WC predicts that CaPdSb2O6 (R3) has an electron effective mass of 1.02 electron masses.